First-principles data

According to PBEsol ΔSCF on HSE06 geometries, a Zr atom (bonded to 4 O at 1.94 to 2.01 Å; 2.4 Å from the defect's centre; 1.1 Å into the amorphous ZrO2 from the interface) at an O vacancy (charge +2; 1.1 Å into the amorphous Al2O3 from the interface) in a stack of amorphous ZrO2 on amorphous Al2O3 (remark: atoms' shifts narrowly missed their lab check; one small model of the interface) has an EB − ⟨EB⟩ for Zr 3d (average taken inside the amorphous ZrO2 without the defect) of 0.43 eV, a ΔE_init(Zr 3d) relative to the mean binding energy inside defect-free a-ZrO2 of 0.20 eV and a final-state contribution to the Zr 3d core-level shift relative to the mean line inside defect-free amorphous ZrO2 of 0.23 eV.